Simulation summary

## F-terminated m-HfO$_{2}$(-111) (18.3 F nm⁻²), etch step *HfF5 + HCl(g) → *HfF5-Cl + H (on 1 F) (HCl splitting its H-Cl bond), 1.31 nm² cell
rev-vdW-DF2//r2SCAN+rVV10 results
remark: not checked against measurements; other bonds change too; the product isn't quite the equation's; the surface is metastable, as it has a lower form
reaction energy referenced to the separated reactants: 0.07 eV

## O adsorbed on free-standing monolayer 1T-ZrSe$_{2}$
HSE06 results
remark: the same atoms are lower as another defect; a carrier spreads over the cell; such sites, shapes and spins missed their lab check
Bader net charge on oxygen in charge state -1: -1.01 e

## anatase-phase TiO$_{2}$ with 4 F substituted for O and 1 Ti atom removed in a cell of 8 formula units, lowest arrangement found, stress-free, space group P2
r2SCAN+rVV10 results
remark: not checked against measurements
VBM O fraction: 0.94
Ti contribution to the conduction band minimum: 0.98

## BH$_{2}$N(CH$_{3}$)$_{2}$ adsorbed on the Mo(321) surface
detailed balance with unit sticking on optB88-vdW//rev-vdW-DF2 results
remark: the same calculation in rev-vdW-DF2 missed its lab check on binding energies
log10 k$_{des}$ (s⁻¹) at 200 °C: -5.8
log10 k$_{des}$ (s⁻¹) at 300 °C: -1.7
log10 k$_{des}$ (s⁻¹) at 400 °C: 1.2

## SiH(CH$_{3}$)$_{2}$* dissociation into SiHCH$_{3}$* and CH$_{3}$* on Ru(0001)
harmonic transition-state theory on optB88-vdW//rev-vdW-DF2 results
remark: the same calculation in rev-vdW-DF2 missed its lab check on barriers; a bond is so stretched that an adsorbate may be little more than its pieces
log10(k$_{rev}$/s⁻¹) at 300 °C, per site at unit coverages: 5.2

## a-InGaZnO$_{4}$ (low density, 5.53 g/cc), O atom (bonded to 3 In at 2.06 to 2.23 Å), defect-free, quenched sample 7
HSE06 on r2SCAN geometries results
remark: such values missed their lab check; a learned potential made the glass
¹⁷O QCC (C_Q): 4.77 MHz

## reaction Mo(N(CH3)2)2* → Mo(N(CH3)2)* + N(CH3)2* on Si-terminated tetragonal MoSi2(112)
harmonic transition-state theory on optB88-vdW//rev-vdW-DF2 results
remark: the same calculation in rev-vdW-DF2 missed its lab check on barriers; no saddle was found on the path
200 °C forward rate constant, log10(k/s⁻¹): 3.7
300 °C forward rate constant, log10(k/s⁻¹): 5.5
400 °C forward rate constant, log10(k/s⁻¹): 6.7
log10(k$_{rev}$/s⁻¹) at 300 °C, per site at unit coverages: 6.4

## gaseous Hf(NMe2)(OH)3⁺, doublet, cation of: (dimethylamido)trihydroxohafnium
ωB97X-D3(BJ) results
zero-point energy: 3.240 eV

## aqueous Si(OH)$_{3}$-OPO(OH)$_{2}$ + H$_{3}$O⁺ reaction (acid hydrolysis of the Si–O bond, cluster model of phosphosilicate glass), 3 further explicit waters, etchant at 1 mol/L, associative path
DLPNO-CCSD(T)/CBS//B3LYP-D4 plus ωB97M-V/SMD solvation results
remark: this method missed its lab check; in ωB97M-V/SMD it lies below a neighboring minimum, so is no barrier from that side; probably too high, as the hydronium must stay beside the bond
ΔG of TS1 for Si-O bond formation at 25 °C with respect to the separate reactants: 45.5 kJ/mol
ΔG of TS2 vs. separated reactants (H transfer, 25 °C): 60.1 kJ/mol
relative Gibbs energy of TS3 (Si-O scission, 25 °C, separated reactants = 0): 61.7 kJ/mol

## amorphous gallium-zinc oxide (2:1 Ga:Zn), Ga atom (bonded to 4 O and 1 H; to 5 O without the defect; 1.79 Å from the defect) at an O vacancy holding one H (charge +1; as H on metal; the missing O was bonded to 3 Ga; nearest metals Ga at 1.8 Å, Ga at 2.0 Å, Ga at 2.3 Å, Zn at 3.2 Å and Ga at 3.3 Å)
r2SCAN results
remark: such values missed their lab check; a learned potential made the glass
⁷¹Ga NMR quadrupolar coupling parameter C_Q: 18.1 MHz
EFG asymmetry parameter η: 0.33

## gaseous Ta(CH2Ph)Cl4, name: (benzyl)tetrachlorotantalum
PBE0-D3(BJ)//ωB97X-D3(BJ) results
remark: not checked against measurements
vertical ionisation energy (VIE): 8.74 eV
IE_ad: 8.06 eV
vertical first electron affinity: 1.92 eV
AEA: 2.17 eV
vertical electron detachment energy of the anion: 2.39 eV

## dried non-crystalline SiO$_{2}$ with strained, surface-exposed Si and free OH at an areal density of 1.4 nm⁻², Hf atom (in HfI4; bonded to 4 I, and to O of the surface) of reacted HfI4 (inserted into a surface Si-O bond), coverage 0.69 per nm²
r2SCAN on r2SCAN+rVV10 geometries results
remark: one small patch, and a learned potential made the glass; the surface is metastable, as it has a lower form; other products may be lower
Bader charge on Hf in the ground state: 2.13 e
Bader charge on core-ionised Hf, counting the hole's positive charge: 1.95 e
adsorbate Bader electron gain in the core-hole state (overstates charge transfer): 0.24

## the aqueous half-reaction [SnF2(OH)2(H2O)2] + 2 e⁻ ⇌ [SnF2(OH)2]²⁻ + 2 H2O
ωB97M-V/C-PCM//B3LYP-D4 with no outer waters and a literature proton hydration energy results
remark: the same calculation in ωB97M-V/SMD missed its lab check
standard half-cell reduction potential versus SHE: -0.38 V

## isolated neutral Cr–Cu atom pair, lowest electronic state found, relative to the separate atoms
scalar-relativistic LDA results
remark: not checked against measurements
energy relative to the separated atoms at R = 0.6 Å: 592.3 eV
energy relative to the separated atoms at R = 0.7 Å: 330.8 eV
energy relative to the separated atoms at R = 0.8 Å: 195.9 eV
energy relative to the separated atoms at R = 0.9 Å: 119.0 eV
energy relative to the separated atoms at R = 1 Å: 72.53 eV
energy relative to the separated atoms at R = 1.1 Å: 44.20 eV

## HCl-induced Ga–O cleavage of Ga(OH)$_{2}$(H$_{2}$O)–OIn(OH)$_{2}$(H$_{2}$O) in the aqueous phase (cluster representing an oxide of In, Ga, Zn or Sn, such as IGZO or ITO), 3 further explicit waters, etchant at 1 mol/L, its parts already together, a path on which the metal first binds the new group
r2SCAN-D4/SMD//B3LYP-D4 results
remark: this method missed its lab check; rough, as its top isn't a saddle; the metal has fewer neighbors than in many solids, so may react far more easily than its film; the metal may hold too few waters; ωB97M-V's barriers on metals are below measured ones; forms with a further bridge, which can be much lower, were left out
Gibbs energy of activation at 25 °C taken as the largest increase from the reactants or any preceding minimum: 29.6 kJ/mol
log10 of the reaction rate per bond in 1/s from the Eyring equation at 25 °C with the preassociated etchant complex at 1 M: 7.6

## diamond cubic Si, substitutional O dopant, neutral, O relaxed off the site, like an interstitial beside a vacancy, 1e20 defects/cm³
HSE06 (partly with r2SCAN force constants) + T-matrix and Boltzmann transport results
remark: the same calculation in r2SCAN missed its lab check; from a small supercell, whose images affect the defect strongly
κ$_{L}$ (300 K, defect mass perturbation only): 161 W/m·K
phonon thermal conductivity at room temperature with defect-induced force-constant changes but no mass difference: 51.6 W/m·K

## polar orthorhombic (Pca21) Hf$_{0.5}$Zr$_{0.5}$O$_{2}$ with Ga on 6.25% of the cation sites and compensating vacancies on 1.56% of the O sites, clamped to the polar phase's (001) plane at +3% biaxial strain, in its own lowest orientation, one quasi-random Hf15Zr15Ga2O63 cell
r2SCAN results
remark: not checked against measurements
energy relative to the monoclinic film: 81.8 meV per formula unit

## fragmentation of an isolated In(NCO)$_{3}$ molecule into In(NCO)$_{2}$⁻ and NCO upon electron attachment
B2GP-PLYP-D3(BJ)//ωB97X-D3(BJ) results
remark: not checked against measurements
thermochemical onset at 0 K: 0.01 eV

## gaseous Co(PF3)2, name: bis(trifluorophosphine)cobalt
PBE0-D3(BJ)//ωB97X-D3(BJ) results
remark: not checked against measurements; the double hybrid and the other functionals disagree
vertical ionisation energy (VIE): 7.39 eV
IE_ad: 6.49 eV
vertical first electron affinity: 0.82 eV

## YAl$_{3}$N$_{4}$ (space group Cm), Ru substitutional on Al, an ordered alloy, on the 2a site with 4 N neighbours at a mean 1.95 Å
r2SCAN with HSE06 band edges results
remark: a charge may not be stable
lowest stable charge state: -2 e

## Hf + Hf system (two neutral atoms in free space), lowest electronic state found, relative to the separate atoms
scalar-relativistic ωB97M-V results
remark: not checked against measurements; lacks spin-orbit coupling, which matters here
energy relative to the separated atoms at R = 1.1 Å: 156.1 eV
energy relative to the separated atoms at R = 1.2 Å: 97.08 eV
energy relative to the separated atoms at R = 1.3 Å: 61.13 eV
energy relative to the separated atoms at R = 1.4 Å: 38.00 eV
energy relative to the separated atoms at R = 1.5 Å: 23.23 eV
energy relative to the separated atoms at R = 1.6 Å: 13.91 eV

## reaction Ru(EtCp)2(g) + 1/2 [Al(N(CH3)2)3]2(g) → RuAl(s) + 47/20 cyclo[C(CHCH3)CHCHCHCH](g) + 11/20 CH3NCH2(g) + 49/20 HCN(g) + 6 H2(g)
r2SCAN+rVV10//rev-vdW-DF2 results
remark: this method missed its lab check, putting depositions too far uphill
electronic contribution to the reaction energy: 10.75 eV
reaction free energy at 200 °C with each gas at 1 bar: 2.19 eV
reaction free energy at 300 °C with each gas at 1 bar: 0.74 eV
reaction free energy at 400 °C with each gas at 1 bar: -0.72 eV

## Cu2O (space group Pn-3m), Pd on Cu's site
G0W0 from r2SCAN + r2SCAN relaxation energies results
remark: spin-orbit coupling matters here, and is left out; less sure for a partly filled d or f shell; a doubtful quasiparticle; not converged with the cell's size; not checked against measurements
transition level ε(+1/0) measured from the VBM: 0.20 eV

## β-phase ZrF$_{4}$(100), reaction ZrI* + 3 F* → Zr vacancy + ZrF3I(g) at a top Zr atom (originally bonded to 6 F), 1.54 nm² cell
HSE06-D3(BJ)//r2SCAN+rVV10 results
remark: not checked against measurements
energy cost of releasing the etch product from the surface into the gas phase: 3.11 eV